Simulation summary

Formula & Symmetry & System & Functional & Bond length r(N–Si) in the defect centre [Å] \\
\hline
hafnium silicate & I4_1/amd, #141 & La–N complex (LaHf–NO), q = 0, point group Cs & HSE06 at r2SCAN's lattice & 1.776 \\